ordered Ge0.2Si0.8 [C2/m], As_Ge, substitution level 1/6
functional: DFT-PBE
energy of substitution: 0.53 eV

marshite (CuI), (110) surface plane, 10.5 Å slab
functional: HSE03
ionisation energy: 5.43 eV
lab value: CuI (F-43m): ionisation energy 6 eV (photoemission threshold)

MgZnO2 [R3m], (11-20) surface, 8.2 Å film
functional: HSEsol
ionisation energy: 6.77 eV

bixbyite In2O3, V_In^{0} (site 2 of 2), In-rich limit, 40-atom supercell
functional: PET-OMat-S (machine-learned potential)
E_f: 8.75 eV

GaAlNAs [Pmm2], C_N, substitution level 1/8
functional: DFT-PBE
cell parameter a: 3.458 Å
cell length b: 3.670 Å
lattice parameter c: 5.239 Å
average distance from the dopant site to its 4 nearest neighbors: 2.025 Å
relative change in volume per atom: 0.450 %

CdCl2 [R-3m], two-dimensional structure, number of layers: 1
functional: r²SCAN+D3(BJ)
conduction band minimum below the vacuum level: 3.79 eV

BAlP2 [R3m], V_Al^{0}, 28 atoms/cell
functional: DFT-PBEsol
average outward movement of the atoms coordinating the defect site: -0.324 Å
max. displacement of host atoms: 0.453 Å

YSc4GaN6 [Cmmm]
functional: DFT (r2SCAN)
V/N: 11.7 Å3/atom

CoNiCu [P3m1]
functional: DFT-PBE
magnetic moment: 0.72 μB/atom

CoPtCu [P3m1]
functional: MACE-MPA-0 (machine-learned potential)
bulk elastic modulus: 184 GPa

rock-salt BaSe (110) surface, 13.9 Å slab
functional: DFT (r2SCAN)
conduction band minimum below the vacuum level: 1.96 eV
lab value: BaSe (cubic, Fm-3m): electron affinity 0.95 eV (298 K)

Hf2Zr3CN4 [Cm], V_Zr^{0} (site 1 of 3), 30-atom simulation cell, with respect to the elemental phases
functional: DFT-PBEsol
E_f: 5.89 eV